DFT results

bare Ge(100) in the p(2×2) buckled-dimer reconstruction, surface Ge atom (bonded to 3 Ge, and to Mo of the adsorbate; 1.8 Å below the adsorbate-free surface's top heavy atom) beside the adsorbed product of the step MoO2Cl* → MoO2* + Cl* (earlier: MoO2Cl2 dissociates at its bond to Cl), coverage 0.78 per nm²; r²SCAN+rVV10 (remark: the product may have lower forms); minimum Ge–Ge bond length 2.43 Å; Ge-Ge bond length (max) 2.45 Å; surface–adsorbate Ge–Mo bond length 2.55 Å